Simulation summary

cubic Ta7Pd in Pm-3 by SevenNet-0 (machine-learned potential) (remark: without LO-TO splitting) -> top zone-centre optical mode 187 cm^-1
La2FeTe in R-3m by PBEsol (remark: without LO-TO splitting) -> top zone-centre optical mode 136 cm^-1
orthorhombic Y2TaAs3O in Immm by PBEsol (remark: without LO-TO splitting) -> top zone-centre optical mode 536 cm^-1
tetragonal Ta3As4 in I4/mmm by MACE-MPA-0 (machine-learned potential) (remark: without LO-TO splitting) -> top zone-centre optical mode 240 cm^-1
Mg2CdHgSe4 in I-42m by LDA (remark: without LO-TO splitting) -> top zone-centre optical mode 292 cm^-1
rhombohedral SrBiFeSnO6 in R3 by PET-OMat-S (machine-learned potential) (remark: not the ground state; without LO-TO splitting) -> top zone-centre optical mode 661 cm^-1
Zr3Co2PdAl3 in P-62m by PET-OMat-S (machine-learned potential) (remark: without LO-TO splitting) -> top zone-centre optical mode 342 cm^-1
tetragonal Sc3Cu2Hg in P4/mmm by PET-OMAD-S (machine-learned potential) (remark: without LO-TO splitting) -> top zone-centre optical mode 225 cm^-1
monoclinic C10H10Cl6IN2P in C2/m by r²SCAN+D3(BJ) (remark: without LO-TO splitting) -> top zone-centre optical mode 3217 cm^-1
cubic CuSnBi in P-43m by PBEsol (remark: without LO-TO splitting) -> top zone-centre optical mode 145 cm^-1
tetragonal Li8In in I4/mmm by PET-OMat-S (machine-learned potential) (remark: doubtful: it relaxed to a cell whose proportions differ from the given one's by over 8%; without LO-TO splitting) -> top zone-centre optical mode 328 cm^-1
tetragonal Co3Bi in I4/mmm by PBEsol (remark: without LO-TO splitting) -> top zone-centre optical mode 239 cm^-1
hexagonal Co4Cu3Pd in P-6m2 by MACE-MPA-0 (machine-learned potential) (remark: without LO-TO splitting) -> top zone-centre optical mode 266 cm^-1
rock-salt ZrN in Fm-3m by LDA (remark: without LO-TO splitting) -> top zone-centre optical mode 511 cm^-1
orthorhombic ordered In0.5Ga0.25Al0.25Sb in Amm2, biaxially strained by +1% in the (001) plane by PBEsol (remark: without LO-TO splitting) -> top zone-centre optical mode 294 cm^-1
tetragonal Ba5Mg in P4/mmm by HSE06 (remark: without LO-TO splitting) -> top zone-centre optical mode 152 cm^-1
hexagonal Mg6CuGa2 in P-62m by HISS (remark: without LO-TO splitting) -> top zone-centre optical mode 260 cm^-1
tetragonal GdBi2O4Cl in P4/mmm, biaxially strained by -2% in the (001) plane by PBEsol (remark: without LO-TO splitting) -> top zone-centre optical mode 544 cm^-1
trigonal TlZnSbBr6 in P312 by PBEsol (remark: without LO-TO splitting) -> top zone-centre optical mode 179 cm^-1
tetragonal Mo2Ag2NiAl3 in P4mm by PET-OMat-S (machine-learned potential) (remark: without LO-TO splitting) -> top zone-centre optical mode 364 cm^-1
tetragonal In5BP2As4 in P4mm by MACE-MPA-0 (machine-learned potential) (remark: without LO-TO splitting) -> top zone-centre optical mode 760 cm^-1
monoclinic C6H2F4O2 in P21/c by HSE06+D3(BJ) (remark: without LO-TO splitting) -> top zone-centre optical mode 3500 cm^-1
Co2In2SnSb in R3m by PBEsol (remark: without LO-TO splitting) -> top zone-centre optical mode 202 cm^-1
triclinic C18H10Te4 in P-1, under 3 GPa by r²SCAN+D3(BJ) (remark: without LO-TO splitting) -> top zone-centre optical mode 3261 cm^-1
tetragonal Eu2HgSeTe2 in I4/mmm by PBEsol (remark: without LO-TO splitting) -> top zone-centre optical mode 170 cm^-1
BaCuPb2 in Cmcm by r2SCAN (remark: without LO-TO splitting) -> top zone-centre optical mode 149 cm^-1
tetragonal RbLiSe in P4/nmm, -2.4% uniaxial strain parallel to [100] by PET-OMat-S+D3(BJ) (machine-learned potential) (remark: without LO-TO splitting) -> top zone-centre optical mode 366 cm^-1
monoclinic MoWCo3 in Cc by EAM (force field) (remark: without LO-TO splitting) -> top zone-centre optical mode 361 cm^-1
Mo8Pd in I4/mmm by EAM (force field) (remark: without LO-TO splitting) -> top zone-centre optical mode 253 cm^-1
Fe3MnSi4 in R3 by PET-OMat-S (machine-learned potential) (remark: without LO-TO splitting) -> top zone-centre optical mode 473 cm^-1
orthorhombic RuBi2 in Pnnm by PBEsol (remark: without LO-TO splitting) -> top zone-centre optical mode 210 cm^-1
trigonal LaScCu2O4 in P-3m1 by GAM (remark: without LO-TO splitting) -> top zone-centre optical mode 653 cm^-1